{"compound": "gas-phase reaction VCl3(hmds) → VCl3 + hmds", "system": "hmds: bis(trimethylsilyl)amido", "method": "PBE0-D3(BJ)", "initial-state V-N bond length for the ligand that is lost [Å]": 1.784, "total Mayer-Wiberg bond order to the leaving ligand": 1.25, "relaxed force constant of the dissociating bond [N/m]": 367, "net charge on the dissociating ligand in the undissociated reactant from Bader analysis [e]": -0.25, "ΔE_elec for dissociation into unrelaxed fragments [kJ/mol]": 372}
{"compound": "gas-phase reaction VCl3(NMe2) → VCl3 + NMe2", "method": "PBE0-D3(BJ)", "initial-state V-N bond length for the ligand that is lost [Å]": 1.785, "total Mayer-Wiberg bond order to the leaving ligand": 1.23, "relaxed force constant of the dissociating bond [N/m]": 386, "net charge on the dissociating ligand in the undissociated reactant from Bader analysis [e]": -0.20, "ΔE_elec for dissociation into unrelaxed fragments [kJ/mol]": 295}
{"compound": "the gas-phase reaction V(NtBu)(NEt2)3 → V(NtBu)(NEt2)2 + NEt2", "method": "PBE0-D3(BJ)", "initial-state V-N bond length for the ligand that is lost [Å]": 1.875, "total Mayer-Wiberg bond order to the leaving ligand": 0.85, "relaxed force constant of the dissociating bond [N/m]": 304, "net charge on the dissociating ligand in the undissociated reactant from Bader analysis [e]": -0.49, "ΔE_elec for dissociation into unrelaxed fragments [kJ/mol]": 339}